Simulation summary

Within PBEsol, the neutral nitrogen vacancy (next to 1 Al and 3 Ga) in ordered Ga0.5Al0.5N [P3m1] (32-atom host supercell) is found to have a calculated widest DOS gap near the Fermi level E_F of 1.849 eV and a calculated electronic gap between occupied and empty levels of 0.000 eV.
Within B3LYP, a phosphorus dopant on a selenium site in ordered MgS0.5Se0.5 [P-4m2] (site fraction 1/8) is found to have a calculated widest DOS gap near the Fermi level E_F of 2.789 eV, a calculated electronic gap between occupied and empty levels of 0.000 eV, a net spin magnetic moment per cell of 1 μB and a largest single-site spin moment (m_max) of 0.307 μB.
Within r²SCAN, a carbon dopant on a nitrogen site (site 5 of 8) in ordered Si2.5Ge0.5N4 [Pm] (site fraction 1/16) is found to have a calculated widest DOS gap near the Fermi level E_F of 2.901 eV and a calculated electronic gap between occupied and empty levels of 1.186 eV.
Within LDA, neutral antimony on the sulfur site in Sb2SSeTe [R3m] (35-atom host supercell) is found to have a calculated widest DOS gap near the Fermi level E_F of 0.304 eV and a calculated electronic gap between occupied and empty levels of 0.000 eV.
A germanium dopant on a silicon site in low cristobalite (silica) (site fraction 1/8) was studied in revPBE+D3(BJ), where its calculated widest DOS gap near the Fermi level E_F equals 5.122 eV and its calculated electronic gap between occupied and empty levels equals 5.122 eV. As measured, undoped SiO2 (phase not stated) has a band gap of 9.0 eV (indirect).
Within HSE06, ordered Mg0.5Zn0.5Te [P-4m2] is found to have a calculated widest DOS gap near the Fermi level E_F of 2.481 eV and a calculated electronic gap between occupied and empty levels of 2.481 eV.
ScAlN2 [P4/mmm] was studied in PBEsol, where its calculated widest DOS gap near the Fermi level E_F equals 0.577 eV and its calculated electronic gap between occupied and empty levels equals 0.577 eV.
Within HSE06, the neutral oxygen vacancy (next to 2 Hf and 1 Sn) in HfSnO4 [Cmmm] (24-atom host supercell) is found to have a calculated widest DOS gap near the Fermi level E_F of 3.428 eV and a calculated electronic gap between occupied and empty levels of 3.428 eV.